First-principles data

Calculations on Ga₂TeS₄ [I4/m, tetragonal] (at a temperature of 300 K) with r2SCAN+rVV10 yield a phononic part of the thermal conductivity for heat flow along the crystallographic a axis of 5.6 W/mK, a b-direction phonon thermal conductivity k_ph of 5.6 W/mK and a κ_L along c of 8.2 W/mK. With r²SCAN, we obtain for NbBO₄ [I4₁/amd, tetragonal] (at a temperature of 600 K) a phonon thermal conductivity (κ_ph) of 16 W/mK, a lattice contribution to thermal conductivity in the isotopically pure limit of 16 W/mK, a lattice thermal conductivity at a grain size of 100 nm of 11 W/mK, a lattice thermal diffusivity (D_lat) of 4.1 mm²/s, an isochoric volumetric heat capacity of 3.98 MJ/(m³ K) and a heat-capacity-weighted anharmonic linewidth (% of frequency) of 1.6. Calculations on CuNb(PO₄)₂ [P2₁/m, monoclinic] (at a temperature of 600 K) with r²SCAN yield a phonon thermal conductivity (κ_ph) of 1.8 W/mK, a lattice contribution to thermal conductivity in the isotopically pure limit of 1.8 W/mK, a lattice thermal conductivity at a grain size of 100 nm of 1.6 W/mK, a lattice thermal diffusivity (D_lat) of 0.64 mm²/s, an isochoric volumetric heat capacity of 2.88 MJ/(m³ K) and a heat-capacity-weighted anharmonic linewidth (% of frequency) of 5.2. With r²SCAN, we obtain for HfTaO₃N [P2₁, monoclinic] (at a temperature of 600 K) a phonon thermal conductivity (κ_ph) of 6.2 W/mK, a lattice contribution to thermal conductivity in the isotopically pure limit of 6.2 W/mK, a lattice thermal conductivity at a grain size of 100 nm of 4.7 W/mK, a lattice thermal diffusivity (D_lat) of 1.8 mm²/s, an isochoric volumetric heat capacity of 3.39 MJ/(m³ K) and a heat-capacity-weighted anharmonic linewidth (% of frequency) of 2.8. Calculations on BaSrPdF₆ [Aea2, orthorhombic] (at a temperature of 300 K) with r²SCAN yield a phonon thermal conductivity (κ_ph) of 1.3 W/mK, a lattice contribution to thermal conductivity in the isotopically pure limit of 1.3 W/mK, a lattice thermal conductivity at a grain size of 100 nm of 1.1 W/mK, a lattice thermal diffusivity (D_lat) of 0.59 mm²/s, an isochoric volumetric heat capacity of 2.19 MJ/(m³ K) and a heat-capacity-weighted anharmonic linewidth (% of frequency) of 5.4. With r²SCAN, we obtain for Ba4Hf3TiO12 [Amm2] (at 300 K) a phononic part of the thermal conductivity for heat flow along the crystallographic a axis of 4.6 W/mK, a b-direction phonon thermal conductivity k_ph of 6.2 W/mK and a κ_L along c of 6.1 W/mK. With r²SCAN, we obtain for Ba3Ga3NbSi2O14 [P321] (at 300 K) a phonon thermal conductivity (κ_ph) of 2.7 W/mK, a lattice contribution to thermal conductivity in the isotopically pure limit of 2.7 W/mK, a lattice thermal conductivity at a grain size of 100 nm of 2.0 W/mK, a lattice thermal diffusivity (D_lat) of 1.3 mm²/s, an isochoric volumetric heat capacity of 2.14 MJ/(m³ K) and a heat-capacity-weighted anharmonic linewidth (% of frequency) of 2.6. With r²SCAN, we obtain for Mg2Ge2As3P [C2] (at 300 K) a phonon thermal conductivity (κ_ph) of 14 W/mK, a lattice contribution to thermal conductivity in the isotopically pure limit of 15 W/mK, a lattice thermal conductivity at a grain size of 100 nm of 6.0 W/mK, a lattice thermal diffusivity (D_lat) of 9.1 mm²/s, an isochoric volumetric heat capacity of 1.57 MJ/(m³ K) and a heat-capacity-weighted anharmonic linewidth (% of frequency) of 0.75. Calculations on BaZn₃(BO₃)₂F₂ [P3̄, trigonal] (at a temperature of 600 K) with r²SCAN yield a phononic part of the thermal conductivity for heat flow along the crystallographic a axis of 1.5 W/mK, a b-direction phonon thermal conductivity k_ph of 1.5 W/mK and a κ_L along c of 1.1 W/mK. Calculations on Y6RuO12 [R-3] (at 600 K) with r²SCAN yield a phonon thermal conductivity (κ_ph) of 1.9 W/mK, a lattice contribution to thermal conductivity in the isotopically pure limit of 1.9 W/mK, a lattice thermal conductivity at a grain size of 100 nm of 1.7 W/mK, a lattice thermal diffusivity (D_lat) of 0.67 mm²/s, an isochoric volumetric heat capacity of 2.90 MJ/(m³ K) and a heat-capacity-weighted anharmonic linewidth (% of frequency) of 6.3. With r²SCAN, we obtain for γ0-Li₂MgSiO₄ (at a temperature of 300 K) a phononic part of the thermal conductivity for heat flow along the crystallographic a axis of 11 W/mK, a b-direction phonon thermal conductivity k_ph of 9.8 W/mK and a κ_L along c of 11 W/mK. With r2SCAN+U, we obtain for hexagonal tungsten bronze FeF₃ (at a temperature of 300 K) a phononic part of the thermal conductivity for heat flow along the crystallographic a axis of 3.4 W/mK, a b-direction phonon thermal conductivity k_ph of 2.8 W/mK and a κ_L along c of 4.3 W/mK.